Simulation summary

Task: estimate the r2SCAN-D4//ωB97X-D3(BJ) result for the gas-phase ion-pair formation e⁻ + Ru(CO)3(CNMe) → Ru(CO)3⁺ + CNMe⁻ (as loosely held pieces) + e⁻ (CNMe: methyl isocyanide) (remark: not checked against measurements).
Answer: 0 K thermochemical limit for the reaction 9.92 eV

Task: estimate the r2SCAN+rVV10 result for the reaction P-O + H2 → P-H + H-O of one molecule with one P-O bond in BPSG with an atomic ratio B:P:Si = 3:2:14 (modeled as Si₂₈B₆P₄O₇₅) (P–O scission at a site chosen as representative, 1.57 Å bond, target P bound to 4 O, leaving-group O shared by 1 P and 1 Si with a bridging angle of 128°) (remark: barely checked against measurements; the glass is a bond-switching model; probably about 0.2 eV too low, to judge by coupled cluster on molecules; the highest of 2 saddles; the H passes by way of another atom; a higher saddle may lie on the way).
Answer: TS energy (relative to the isolated molecule and bare glass) 2.13 eV and activation energy relative to the molecule's lowest-energy state next to the bond 2.22 eV

Q: What does HSE06+D3(BJ) give for V_S near the h-BN/1L-MoS₂ interface (1.5 Å deep in single-layer MoS₂ (interface 2), Mo-coordinated site, CN = 3) (remark: one site in one model; a broken-symmetry spin state; this method missed its lab check)?
A: The isotropic Mo-95 hyperfine coupling constant of the atom with the largest spin density, charge state -1 is 40.0 MHz.

Task: estimate the rev-vdW-DF2 result for the CH₃N(CH₂)CH₂O/Cu(111) adsorption system (remark: this method missed its lab check).
Answer: formation energy (gas-phase reference states: CH₄, NH₃, H₂O, H₂) 3.63 eV

Q: What does transition-state theory on rev-vdW-DF2//r2SCAN+rVV10 give for the reaction BCl3(g) + H* → BCl2* + HCl(g) (exchange with a surface group; the two bonds swap partners) at a surface Si atom at a step's edge on H-terminated Si(001)-(2×1) stepped surface whose SB step edges are not rebonded (4.73 nm² supercell) (remark: not checked against measurements)?
A: The log10(rate/s⁻¹) per free site from the gas at 1 Torr, 400 °C is -10.2, the log10(rate/s⁻¹) per free site from the gas at 1 Torr, 600 °C is -7.3, the log10(rate/s⁻¹) per free site from the gas at 1 Torr, 800 °C is -5.5, the log10(rate/s⁻¹) per free site from the gas at 1 Torr, 1000 °C is -4.2, the log10 of the surface reaction rate constant in s⁻¹, starting from the adsorbed state, at 400 °C is -1.7 and the log10 of the surface reaction rate constant in s⁻¹, starting from the adsorbed state, at 600 °C is 1.5.

Q: What does r2SCAN+rVV10 give for initially bare RuAl(110), after adsorbing 1.0 F per nm² (1.00 nm² cell) (remark: from a provisional projection; r2SCAN+rVV10's magnetism here may be an artefact)?
A: The avg. ICOHP (Ru–Al back bonds, intact), before modification, surface Ru binding 1 added F is -1.94 eV and the final-state average ICOHP of the unbroken back bonds to Al of surface Ru atoms having 1 added F neighbours is -1.79 eV.

Task: estimate the CCSD(T)//PBE0-D3(BJ) result for the gas-phase reaction Pt(EtCp)2 → Pt(EtCp) + EtCp (remark: not checked against measurements).
Answer: DH_298 (bond dissociation enthalpy) 342.1 kJ/mol

Task: estimate the r2SCAN+rVV10 result for one He atom in amorphous Zr2Al2O7 (at one cell's bottleneck, in a ring of 2 Al, 2 Zr and 4 O atoms, centred 1.59 Å from the nearest atom of the undisturbed glass, closest contact He to Al 1.74 Å, at the transition state) (remark: a learned potential made the glass; bonds of the glass change).
Answer: maximum guest harmonic frequency in the frozen-host approximation 860 cm^-1 and guest harm. vib. freq. (2nd highest, glass fixed) 610 cm^-1

Q: What does PBEsol in Quantum ESPRESSO on r2SCAN+rVV10 geometries give for a wurtzite AlN(0001) capacitor with short-circuited Au(111) electrodes (8 cation planes in the film, lattice mismatch taken up by straining the fcc gold, sharp-interface monodomain model) (remark: the same calculation in HSE06 missed its lab check; the electrode is strained by up to 6.6%)?
A: The electron barrier height for polarization directed away from the interface is 3.52 eV, the electron barrier Φe at the interface with positive bound polarization charge is 2.49 eV, the hole injection barrier at the electrode from which the polarization points away is 0.66 eV and the p-type Schottky barrier with polarisation pointing towards the interface is 1.69 eV.

Task: estimate the r2SCAN with HSE06 band edges result for Be_Ga in zinc-blende gallium arsenide (F-43m, No. 216) (remark: this method missed its lab check).
Answer: highest thermodynamically stable charge state 0.00 e and lowest thermodynamically stable charge state -1 e

Q: What does HSE06 on r2SCAN geometries give for an O atom (neighbours Ga at 1.86 Å (which has 4 O), Zn at 1.95 Å (4 O), In at 2.04 Å (5 O); 2.72 Å from the defect) at interstitial H (charge -1; as H on metal; nearest metals Ga at 1.7 Å, Zn at 1.7 Å, Zn at 3.4 Å, In at 3.6 Å and Zn at 3.6 Å) in amorphous InGaZnO4 of low density (4.75 g/cm³) (remark: such values missed their lab check; a learned potential made the glass; usually not the lowest form at this charge)?
A: The C_Q (e²qQ/h) of ¹⁷O is 5.13 MHz and the quadrupolar asymmetry is 0.54.

Q: What does PBEsol on HSE06 geometries give for interstitial Fe in alpha-quartz SiO2 (P3221) (charge +1, spin 3/2, about C2 symmetry, nucleus: O with 2 Si at 1.65 Å and 1 Fe at 2.11 Å, 2.11 Å from the atom with the most spin, mean of 2 alike)?
A: The isotropic hyperfine parameter a for ¹⁷O is -6.04 MHz, the ¹⁷O anisotropic hfi parameter (A∥ − a)/2 is -1.32 MHz, the e²qQ/h for ¹⁷O is -4.56 MHz and the spin-up minus spin-down electron count in the atom's Voronoi cell is 0.039 electrons.

Task: estimate the scalar-relativistic PBE0 result for an isolated neutral Li–Ar atom pair (zero of energy at infinitely separated atoms, lowest electronic state obtained) (remark: not checked against measurements).
Answer: V(r = 1.2 Å) 11.92 eV, V(r = 1.3 Å) 7.979 eV, V(r = 1.4 Å) 5.315 eV, V(r = 1.5 Å) 3.534 eV, V(r = 1.6 Å) 2.355 eV and V(r = 1.8 Å) 1.072 eV

Task: estimate the hybrid DFT (HSE06) result for interstitial N in wurtzite AlN (P63mc) (charge 0, spin 1/2, about Cs symmetry, nucleus: N with 4 Al at 1.86 to 1.91 Å, 2.8 Å from the atom with the most spin, mean of 2 alike).
Answer: Np↑ − Np↓ in the atom's PAW sphere 0.011 electrons

Task: estimate the DFT (r2SCAN) result for an O atom (bonded to 1 In, 1 Ga and 2 Zn at 1.93 to 2.13 Å) in a-InGaZnO (In:Ga:Zn = 4:1:1) (melt-quench model no. 4, without defects) (remark: such values missed their lab check; a learned potential made the glass).
Answer: C_Q (e²qQ/h) of ¹⁷O 2.32 MHz and quadrupolar asymmetry 0.41

Task: estimate the DFT (LDA) result for rock salt Al0.83Sc0.17N with compensating vacancies on 4.17% of the cation sites and compensating vacancies on 4.17% of the N sites (stress-free, one quasi-random Al38Sc8N46 cell) (remark: the same calculation in r2SCAN+rVV10 missed its lab check).
Answer: energy relative to the wurtzite phase 17.7 meV per formula unit

Q: What does ωB97M-V//PBE0-D3(BJ) give for the gas-phase reaction SiF4(SMe2) → SiF4 + Me2S (remark: not checked against measurements; a ligand is only loosely held)?
A: The DH_298 (bond dissociation enthalpy) is 14.9 kJ/mol, the ΔrG (298 K, 1 bar) is -21 kJ/mol, the ΔrG (500 K, 1 bar) is -50 kJ/mol and the ΔrG (700 K, 1 bar) is -78 kJ/mol.

Task: estimate the DFT (r2SCAN) result for a Si dangling bond (backed by two O and one Si) with added H near the interface of SiO2 on Si(110) (1.4 Å into the amorphous SiO2 from interface 1) (remark: one site in one model; a lower structure may be missing; the same calculation in HSE06 missed its lab check).
Answer: dissociation energy for release of a free H atom, defect charge q = 0 in both initial and final states 3.83 eV, energy required to remove H as a free atom with EF at the top of the Si valence band 3.54 eV, H detachment energy to a free atom (electron chemical potential at Si midgap, positive if bound) 3.83 eV and binding energy Eb with respect to a free H atom (EF at the Si CBM, Eb > 0 if bound) 3.83 eV

Task: estimate the optB88-vdW//rev-vdW-DF2 result for the reaction Mo(PhEt)* + O* → Mo* + cyclo[C(CH2CH3)CHCH(O)CHCHCH]* on Mo(111) (PhEt: ethylbenzene) (remark: this method puts whole depositions too far uphill).
Answer: surface reaction energy ΔE, each adsorbate in its own cell 1.71 eV

Q: What does RPBE-D3//r2SCAN+rVV10 give for B₂H₆ bound to hydroxylated bixbyite-phase Y₂O₃(111), areal density of bridging OH 3.1/nm² (molecularly adsorbed at 0.52 per nm²) (remark: not checked against measurements; at best metastable, as a reacted form is lower in r2SCAN+rVV10)?
A: The adsorbate binding energy Eb (more negative = stronger binding) is -0.49 eV.

Q: What does ωB97M(2)//PBE0-D3(BJ) give for the gas-phase reaction SnH3(NEtMe) → SnH3(NHMe) + C2H4 (remark: not checked against measurements)?
A: The one-step enthalpic barrier at 298 K is 260.7 kJ/mol.

Task: estimate the DFT (r2SCAN) result for a free-standing 0.43 nm thick (110) film of Al3Sc (Pm-3m) (3 atomic layers, both faces Al-terminated, 300 K, current along [1-10]) (remark: not checked against measurements; magnetic here, unlike the bulk, perhaps spuriously; functionals differ widely on its moments).
Answer: ballistic conductance per unit width at E − EF = -0.2 eV 3.50 G₀/nm, ballistic conductance per unit width at E − EF = -0.1 eV 3.26 G₀/nm, ballistic conductance per unit width at E − EF = +0.1 eV 2.91 G₀/nm and ballistic conductance per unit width at E − EF = +0.2 eV 2.75 G₀/nm

Task: estimate the transition-state theory with Eckart tunneling on PW6B95-D3(BJ)//ωB97X-D3(BJ) result for Ta((CH₃)₃CN)(N(CH₃)₂)3 + CH₃OH → Ta((CH₃)₃CNH)(N(CH₃)₂)3(CH₃O) (addition, gas phase) (remark: not checked against measurements; may be far slower at low pressure).
Answer: log10 rate constant (cm3 molecule-1 s-1, 100 °C, high-P limit) -16.1, log10 rate constant (cm3 molecule-1 s-1, 200 °C, high-P limit) -15.8, log10 rate constant (cm3 molecule-1 s-1, 300 °C, high-P limit) -15.6 and log10 rate constant (cm3 molecule-1 s-1, 400 °C, high-P limit) -15.4

Q: What does ωB97X-D3(BJ) give for gaseous Zr(NMe2)2(OH)2⁺ (doublet, cation of: bis(dimethylamido)dihydroxozirconium)?
A: The distance from the Zr centre to the nearest ligand N atom is 1.999 Å, the largest Zr–N separation between centre and ligand is 2.207 Å, the distance from central Zr to ligand O is 1.915 Å, the angle subtended at Zr by two N atoms is 93 degrees, the N-Zr-O bond angle (min.) is 105 degrees and the maximum N–Zr–O valence angle is 111 degrees.

Q: What does r2SCAN+rVV10//rev-vdW-DF2 give for SiCl2F adsorbed on Si/Ti-terminated C54-TiSi2(131) (axes a < b < c) (remark: the same calculation in rev-vdW-DF2 missed its lab check; some starts fell apart, so it may be short-lived)?
A: The formation energy (gas-phase reference states: HF, SiH₄, HCl, H₂) is -4.91 eV.

Q: What does a collision-limit estimate on CCSD(T)//PBE0-D3(BJ) give for the gas-phase reaction CdBr2 → CdBr + Br (remark: not checked against measurements)?
A: The upper limit of log10 k∞ (k∞ in s⁻¹) at 200 °C is -19.5, the upper limit of log10 k∞ (k∞ in s⁻¹) at 300 °C is -13.1 and the upper limit of log10 k∞ (k∞ in s⁻¹) at 400 °C is -8.6.

Q: What does B2GP-PLYP-D3(BJ)//ωB97X-D3(BJ) give for the gas-phase ion-pair formation e⁻ + GaF3(NHMe2) → GaF2(NHMe2)⁺ + F⁻ + e⁻ (remark: not checked against measurements)?
A: The 0 K thermochemical limit for the reaction is 9.12 eV.

Task: estimate the PBEsol ΔSCF on r2SCAN+rVV10 geometries result for a Ge atom (bonded to 3 H and Ge; one of 2 alike) of gaseous digermane (Ge2H6) (isolated-molecule calculation) (remark: a 3p hole stands in for the 3d one).
Answer: binding energy Eb of the germanium 3d5/2 level with respect to the vacuum level on a scale anchored to one measured peak 36.38 eV and ΔEB(Ge 3d5/2) relative to Ge bound to 4 H in GeH₄(g) -0.47 eV

Q: What does detailed balance with unit sticking on rev-vdW-DF2 give for HCl on Si-terminated MnP-type RhSi(011), axes b < a < c (remark: this method missed its lab check on binding energies)?
A: The log10(kd/s⁻¹) for desorption at 200 °C is 10.8, the log10(kd/s⁻¹) for desorption at 300 °C is 11.3 and the log10(kd/s⁻¹) for desorption at 400 °C is 11.7.

Task: estimate the a collision-limit estimate on CCSD(T)//PBE0-D3(BJ) result for the gas-phase reaction HfMe4 → HfMe3 + Me (remark: not checked against measurements).
Answer: upper limit of log10 k∞ (k∞ in s⁻¹) at 200 °C -19.0, upper limit of log10 k∞ (k∞ in s⁻¹) at 300 °C -12.5 and upper limit of log10 k∞ (k∞ in s⁻¹) at 400 °C -7.8

Task: estimate the rev-vdW-DF2 result for WO2Cl2 adsorbed on W(110) (remark: this method missed its lab check; a pose with a barely broken bond is lower; some starts fell apart, so it may be short-lived).
Answer: adsorption energy ΔE_ads (exothermic negative) -4.10 eV and formation energy w.r.t. W(s) + HCl(g) + H₂O(g) + H₂(g) -4.88 eV

Task: estimate the optB88-vdW//rev-vdW-DF2 result for Mo(N(CH3)2)4 adsorbed on Si-terminated hexagonal MoSi2(10-11) (remark: the same calculation in rev-vdW-DF2 missed its lab check).
Answer: adsorption energy ΔE_ads (exothermic negative) -2.49 eV and formation energy w.r.t. Mo(s) + CH₄(g) + NH₃(g) + H₂(g) 6.34 eV